formula; symmetry; system; method; remark; result
TiRuAgAl; I-4m2; (100) surface, 5.6 Å film; hybrid DFT (HSE06); doubtful: it includes the strain energy of another functional's geometry; surface energy per unit area 1.89 J/m²
SnIn₂Ni₆Sb; No. 187; Co at the Ni position (Co_Ni) (next to 2 In, 6 Ni and 3 Sb), 1 in 24; DFT (r2SCAN); -; "a-axis lattice constant 4.151 Å; c lattice constant 10.29 Å; mean dopant–neighbour distance over the 11 closest atoms 2.601 Å; per-atom volume change ΔV/V_0 -0.098 %"